LDA run on Cd2S3Se2Zn3 in R3m, #160 (remark: without LO-TO splitting) finished: highest-frequency Γ mode without LO–TO splitting = 343 cm-1
PBE run on LaY in R3m, #160 finished: a = 3.686 Å, unit-cell parameter c = 53.17 Å, crystal density = 5.443 g/cc, mean nearest-neighbour (NN) spacing = 3.601 Å, minimum nearest-neighbour distance = 3.541 Å
PET-OMat-S (machine-learned potential) run on AlGaNP in P3m1, #156, (11-20) surface, t_film = 5.3 Å finished: specific surface energy = 0.63 J/m^2
PBE run on NNbTa in P4/nmm, #129 finished: near-Fermi-level density of states (DOS, window half-width ≈ 0.4 eV) = 0.580 states/eV per atom
PBE run on Ga2AlAs2Sb in P3m1, neutral Al interstitial, 24-atom cell, from the pure elements (remark: doubtful) finished: E_f = 1.97 eV
PBEsol run on AlBN2, (11-20)-cut slab, ≈7-Å-thick layer with the outermost Al substituted by In, indices in the ordered crystal's lattice basis finished: calculated direct band gap = 0.906 eV
PBE run on β-silicon nitride, C replacing N (site 1 of 2), 12.5% C-doped (remark: doubtful) finished: cell spin magnetic moment = 0.111 Bohr magnetons, largest local magnetic moment (spin contribution) = 0.048 Bohr magnetons
PBEsol run on C2Hf3N4Ti3 in Cm, #8, neutral Ti-site vacancy (next to 2 C and 4 N), 36-atom supercell, referenced to the pure elements finished: E_f = 4.55 eV